Calculated properties

Bi$_{2}$Sb$_{2}$Se$_{3}$TeS$_{2}$ in No. 6; PBE+D3(BJ); average distance from Te to its 3 nearest neighbors 3.011 angstrom; average distance from S to its 3 nearest neighbors 2.815 angstrom
W$_{3}$MoTe$_{4}$Se$_{4}$ in No. 6; PBE+D3(BJ); average distance from Te to its 3 nearest neighbors 2.762 angstrom; average distance from Se to its 3 nearest neighbors 2.570 angstrom